Computed values

Compound; Space group; Functional; Directionally averaged hole effective mass (harmonic mean) [m_0]; Polycrystalline shear modulus in the Voigt-Reuss-Hill approximation [GPa]; VRH Young's modulus [GPa]; Elastic modulus C11 [GPa]; Elastic modulus C12 [GPa]; Elastic modulus C13 [GPa]
Hg3Mg3ZnSe7; R3, no. 146; PBEsol; 0.222; 15.91; 43.24; 77.28; 40.46; 35.23